## Sr3Al4O9 (P-1), at 600 K
r2SCAN results
lattice thermal conductivity κL of an individual 100 nm crystallite along the a axis: 1.4 W/(m K)
κL along b in a single 100 nm grain: 1.8 W/(m K)
lattice contribution to the thermal conductivity along c within one grain of size 100 nm: 1.8 W/(m K)

## MgCr5S8 (No. 119), calculated at 300 K
r2SCAN results
lattice thermal conductivity κL of an individual 100 nm crystallite along the a axis: 6.2 W/(m K)
κL along b in a single 100 nm grain: 6.2 W/(m K)
lattice contribution to the thermal conductivity along c within one grain of size 100 nm: 4.8 W/(m K)

## BaY2Si2O7F2 (No. 2), calculated at 300 K
r2SCAN results
lattice thermal conductivity κL of an individual 100 nm crystallite along the a axis: 2.2 W/(m K)
κL along b in a single 100 nm grain: 2.5 W/(m K)
lattice contribution to the thermal conductivity along c within one grain of size 100 nm: 2.3 W/(m K)

## Ga2Te2Se (No. 9), calculated at 300 K
r²SCAN+rVV10 results
lattice thermal conductivity κL of an individual 100 nm crystallite along the a axis: 1.3 W/(m K)
κL along b in a single 100 nm grain: 1.1 W/(m K)
lattice contribution to the thermal conductivity along c within one grain of size 100 nm: 1.9 W/(m K)

## CaMg2Sb2 (No. 164), calculated at 600 K
r²SCAN+rVV10 results
lattice thermal conductivity κL of an individual 100 nm crystallite along the a axis: 2.1 W/(m K)
κL along b in a single 100 nm grain: 2.1 W/(m K)
lattice contribution to the thermal conductivity along c within one grain of size 100 nm: 1.7 W/(m K)

## Y2MgTe4 (No. 12), calculated at 600 K
r²SCAN+rVV10 results
lattice thermal conductivity κL of an individual 100 nm crystallite along the a axis: 0.75 W/(m K)
κL along b in a single 100 nm grain: 1.2 W/(m K)
lattice contribution to the thermal conductivity along c within one grain of size 100 nm: 0.87 W/(m K)

## Mg3Ta2O8 (Cmce), at 300 K
r2SCAN results
lattice thermal conductivity κL of an individual 100 nm crystallite along the a axis: 5.3 W/(m K)
κL along b in a single 100 nm grain: 3.9 W/(m K)
lattice contribution to the thermal conductivity along c within one grain of size 100 nm: 5.0 W/(m K)

## X1-holmium oxyorthosilicate, calculated at 600 K
r2SCAN results
lattice thermal conductivity κL of an individual 100 nm crystallite along the a axis: 1.3 W/(m K)
κL along b in a single 100 nm grain: 1.6 W/(m K)
lattice contribution to the thermal conductivity along c within one grain of size 100 nm: 1.6 W/(m K)

## CuAl2Cr3Se8 (No. 160), calculated at 300 K
r2SCAN results
lattice thermal conductivity κL of an individual 100 nm crystallite along the a axis: 4.0 W/(m K)
κL along b in a single 100 nm grain: 4.0 W/(m K)
lattice contribution to the thermal conductivity along c within one grain of size 100 nm: 3.9 W/(m K)

## NiIrTeO6 (No. 163), calculated at 600 K
r²SCAN+U results
lattice thermal conductivity κL of an individual 100 nm crystallite along the a axis: 3.7 W/(m K)
κL along b in a single 100 nm grain: 3.7 W/(m K)
lattice contribution to the thermal conductivity along c within one grain of size 100 nm: 2.6 W/(m K)

## LaY2TaO7 (No. 63), calculated at 600 K
r2SCAN results
lattice thermal conductivity κL of an individual 100 nm crystallite along the a axis: 1.9 W/(m K)
κL along b in a single 100 nm grain: 1.7 W/(m K)
lattice contribution to the thermal conductivity along c within one grain of size 100 nm: 2.5 W/(m K)

## BaEu2PtO5 (No. 117), calculated at 300 K
r2SCAN results
lattice thermal conductivity κL of an individual 100 nm crystallite along the a axis: 1.7 W/(m K)
κL along b in a single 100 nm grain: 1.7 W/(m K)
lattice contribution to the thermal conductivity along c within one grain of size 100 nm: 2.2 W/(m K)

## GaSiAsS (No. 156), calculated at 300 K
r²SCAN+rVV10 results
lattice thermal conductivity κL of an individual 100 nm crystallite along the a axis: 19 W/(m K)
κL along b in a single 100 nm grain: 19 W/(m K)
lattice contribution to the thermal conductivity along c within one grain of size 100 nm: 1.0 W/(m K)

## Ba3B2N4 (barium nitridoborate) (No. 19), calculated at 300 K
r2SCAN results
lattice thermal conductivity κL of an individual 100 nm crystallite along the a axis: 1.1 W/(m K)
κL along b in a single 100 nm grain: 0.87 W/(m K)
lattice contribution to the thermal conductivity along c within one grain of size 100 nm: 0.79 W/(m K)

## ZnBeS2 (No. 122), calculated at 600 K
r2SCAN results
lattice thermal conductivity κL of an individual 100 nm crystallite along the a axis: 4.4 W/(m K)
κL along b in a single 100 nm grain: 4.4 W/(m K)
lattice contribution to the thermal conductivity along c within one grain of size 100 nm: 4.1 W/(m K)

## Ba4Fe2S4I5 (No. 87), calculated at 600 K
r²SCAN+rVV10 results
lattice thermal conductivity κL of an individual 100 nm crystallite along the a axis: 0.42 W/(m K)
κL along b in a single 100 nm grain: 0.42 W/(m K)
lattice contribution to the thermal conductivity along c within one grain of size 100 nm: 0.59 W/(m K)

## La2CoInO6 (No. 14), calculated at 600 K
r²SCAN+U results
lattice thermal conductivity κL of an individual 100 nm crystallite along the a axis: 2.0 W/(m K)
κL along b in a single 100 nm grain: 1.8 W/(m K)
lattice contribution to the thermal conductivity along c within one grain of size 100 nm: 2.0 W/(m K)

## BaAl4As2O12 (I4/m), at 600 K
r2SCAN results
lattice thermal conductivity κL of an individual 100 nm crystallite along the a axis: 3.9 W/(m K)
κL along b in a single 100 nm grain: 3.9 W/(m K)
lattice contribution to the thermal conductivity along c within one grain of size 100 nm: 6.1 W/(m K)

## double perovskite Ca2NiWO6, calculated at 600 K
r²SCAN+U results
lattice thermal conductivity κL of an individual 100 nm crystallite along the a axis: 2.4 W/(m K)
κL along b in a single 100 nm grain: 2.2 W/(m K)
lattice contribution to the thermal conductivity along c within one grain of size 100 nm: 2.4 W/(m K)

## Cu2CoO3 (No. 59), calculated at 600 K
r²SCAN+U results
lattice thermal conductivity κL of an individual 100 nm crystallite along the a axis: 6.7 W/(m K)
κL along b in a single 100 nm grain: 4.3 W/(m K)
lattice contribution to the thermal conductivity along c within one grain of size 100 nm: 2.5 W/(m K)

## La2Se3 (dilanthanum triselenide) (No. 62), calculated at 300 K
r²SCAN+rVV10 results
lattice thermal conductivity κL of an individual 100 nm crystallite along the a axis: 1.7 W/(m K)
κL along b in a single 100 nm grain: 2.5 W/(m K)
lattice contribution to the thermal conductivity along c within one grain of size 100 nm: 1.6 W/(m K)

## 4M-yttrium selenide fluoride, calculated at 300 K
r2SCAN results
lattice thermal conductivity κL of an individual 100 nm crystallite along the a axis: 1.5 W/(m K)
κL along b in a single 100 nm grain: 3.0 W/(m K)
lattice contribution to the thermal conductivity along c within one grain of size 100 nm: 1.6 W/(m K)

## Ca3PtO6 (R-3), at 300 K
r2SCAN results
remark: metallic, and in good metals electrons carry most of the heat; the lattice part leaves out scattering by electrons, so may be too high
lattice thermal conductivity κL of an individual 100 nm crystallite along the a axis: 4.1 W/(m K)
κL along b in a single 100 nm grain: 4.1 W/(m K)
lattice contribution to the thermal conductivity along c within one grain of size 100 nm: 3.6 W/(m K)

## clinopyroxene ZnSiO3 (C2/c), at 600 K
r2SCAN results
lattice thermal conductivity κL of an individual 100 nm crystallite along the a axis: 1.4 W/(m K)
κL along b in a single 100 nm grain: 1.2 W/(m K)
lattice contribution to the thermal conductivity along c within one grain of size 100 nm: 3.2 W/(m K)